DFT results

r²SCAN+rVV10//rev-vdW-DF2 run on the reaction Ni(CH2CHCH2)(Cp)* → Ni(CH2CHCH)(Cp)* + H* on Ni/Si-terminated NiSi(111) precovered with 4.3 I per nm², 1.16 nm² cell (remark: the same calculation in rev-vdW-DF2 missed its lab check on clean surfaces' barriers; the layer rearranges into a higher form than its reference, and a lower one may exist) finished: activation barrier from the adsorbed reactant = 1.11 eV
RPBE//rev-vdW-DF2 run on AlH3(N(CH3)3)* → AlH2(N(CH3)3)* + H* on Ir(111) precovered with 6.8 Cl per nm², surface cell area 1.03 nm² (remark: an adsorbed state may be short-lived; it may split as it lands; the saddle has no imaginary mode on a rigid slab) finished: activation barrier from the adsorbed reactant = 0.14 eV
optB88-vdW//rev-vdW-DF2 run on the reaction Rh(hfac)(CO)2* → Rh(hfac)(CO)* + CO* on Rh(100), hfac: hexafluoroacetylacetonate (remark: the same calculation in rev-vdW-DF2 missed its lab check) finished: activation barrier from the adsorbed reactant = 0.21 eV, energy of the transition state relative to the gas-phase reactant = -4.03 eV
RPBE//rev-vdW-DF2 run on elementary step Si2H6(ads) → SiH3SiH2(ads) + H(ads) on CH2CHCH2-precovered (2.9 nm⁻²) δ-Ni2Si(100) with Ni termination, indexed in the b < a < c setting, surface cell area 1.05 nm² (remark: the layer rearranges into a higher form than its reference, and a lower one may exist; it may split as it lands) finished: activation barrier from the adsorbed reactant = 0.02 eV
RPBE//rev-vdW-DF2 run on reaction CoCp(CO)2* → Co(CO)2* + (Cp)* on Co/Si-terminated CoSi(100) precovered with 5.1 CH3 per nm², surface cell area 1.56 nm² (remark: DFT didn't follow the whole path; the reactant is unbound in this method, so this means little) finished: activation barrier from the adsorbed reactant = 1.22 eV
rev-vdW-DF2 run on the reaction Ti(cyclo[CCHCHCHCHCH])(C6H6)* → Ti(C6H6)* + cyclo[CCHCHCHCHCH]* on Si/Ti-terminated Ti5Si3(0001) (remark: this method missed its lab check; the program warned about an electronic state; a much lower path may exist) finished: activation barrier from the adsorbed reactant = 1.46 eV
r²SCAN+rVV10//rev-vdW-DF2 run on the reaction ZrBr* → Zr* + Br* on Al-terminated D023-ZrAl3(110) (remark: the same calculation in rev-vdW-DF2 missed its lab check) finished: activation barrier from the adsorbed reactant = 1.23 eV
RPBE//rev-vdW-DF2 run on the reaction SiFN(CH3)2* → N(CH3)2* + SiF* on Mo/Si-terminated tetragonal MoSi2(110) finished: activation barrier from the adsorbed reactant = 0.91 eV
rev-vdW-DF2 run on reaction TaBr5* → TaBr4* + Br* on Al-terminated Al3Ta(110) precovered with 7.2 Br per nm², surface cell area 1.4 nm² (remark: this method missed its lab check on clean surfaces' barriers; the surface itself rearranges; the layer has a lower arrangement that the search missed; the layer rearranges into a higher form than its reference, and a lower one may exist; may include a further rebuilding of the surface; only an estimate, as no saddle converged) finished: activation barrier from the adsorbed reactant = 0.94 eV
optB88-vdW//rev-vdW-DF2 run on reaction Al(N(CH3)2)2(Cp)* → Al(N(CH3)2)(Cp)* + N(CH3)2* on Al/Cu-terminated η2-CuAl(001) (axes b < c < a) (remark: the same calculation in rev-vdW-DF2 missed its lab check; an adsorbate's ring lies on the surface, and has nearly left its metal) finished: activation barrier from the adsorbed reactant = 0.82 eV
r²SCAN+rVV10//rev-vdW-DF2 run on the reaction SiH3Cl* → SiH2Cl* + H* on Si-terminated IrSi(011) (axes b < a < c) precovered with 10.2 F per nm², 1.57 nm² cell (remark: the same calculation in rev-vdW-DF2 missed its lab check on clean surfaces' barriers; the surface itself rearranges; the layer rearranges into a lower form than its reference; an adsorbed state may be short-lived; it may split as it lands; the layer has a lower arrangement that the search missed; the saddle has no imaginary mode on a rigid slab; counts from the reactant's rearranged layer; the top may be too high, as its layer is in a higher form than the reactant's; the search may have missed a lower arrangement of the layer; may include a further rebuilding of the surface; DFT didn't follow the whole path) finished: activation barrier from the adsorbed reactant = 0.03 eV
optB88-vdW//rev-vdW-DF2 run on the reaction Al(EtCp)* → Al* + (EtCp)* on Al-terminated NiAl(100) (remark: the same calculation in rev-vdW-DF2 missed its lab check; an adsorbate's ring lies on the surface, and has nearly left its metal; the barrier may be far too high, as the path may not begin at the reactant's lowest pose) finished: activation barrier from the adsorbed reactant = 0.52 eV